Computed values

crystal & symmetry & expt. & functional & result \\
\hline
SrGaH (strontium gallium hydride) & R-3m & - & r²SCAN & formation energy -0.57 eV/atom \\
LiRuAs (lithium ruthenium arsenide) & P4/nmm & - & r²SCAN & volume 16.4 Å³/atom \\
Hg₃In₂Se₆ (mercury indium selenide) & C2 & - & r2SCAN with spin-orbit coupling & share of the conduction edge's spins on one axis in r2SCAN 72 %; spin splitting at the conduction edge in r2SCAN 1 meV; share of the valence edge's spins on one axis in r2SCAN 74 %; spin splitting at the valence edge in r2SCAN 0.000 meV; split-off energy of the valence edge in r2SCAN 0.315 eV \\
PbLuInS₄ (lead lutetium indium sulfide) & Pnma & - & r²SCAN & static dielectric constant 52.8 \\
Lu₄Nb₃VO₁₆ (lutetium niobium vanadium oxide) & P2 & - & r2SCAN+rVV10 & volume 11.5 Å³/atom \\
Ga₂GeTe & P-4m2 & - & r²SCAN & volume 26.5 Å³/atom \\
YPt₃P (yttrium platinum phosphide) & P4mm & - & r²SCAN & net magnetic moment 0.00 μB/atom \\
PbCrO₄ (lead chromate) & I4₁/amd & PbCrO4 (P21/c): formation enthalpy = -930.9 kJ/mol (298.15 K) & r2SCAN+rVV10 & formation energy -1.78 eV/atom \\
Sn2O3 & R-3 & - & r²SCAN & net magnetic moment 0.00 μB/atom \\
Pt₂Se₅Br₄ & P2/m & - & r2SCAN+D4 & formation energy -0.25 eV/atom \\
Be₄O(SO₄)₃ & F-43c & - & r2SCAN+rVV10 & static dielectric constant 3.3 \\
Lu₂YS₄ (lutetium yttrium sulfide) & Cmmm & - & r²SCAN & formation energy -2.29 eV/atom \\
tetragonal copper manganese arsenide & P4/nmm & - & PBE & density 7.40 g/cm³; energy above competing phases 114 meV/atom; cohesive energy 3.52 eV/atom; states at Fermi level 0.26 per eV per atom \\
CuPt-ordered InAlP2 & R3m & - & r2SCAN+rVV10 & mean electron effective mass 0.35 m_e \\
HfPtSi (hafnium platinum silicide) & Pnma & - & r²SCAN & net magnetic moment 0.00 μB/atom \\
Sr₂IrPb₆ intermetallic & Fm-3m & - & r²SCAN & calculated band gap 0.00 eV \\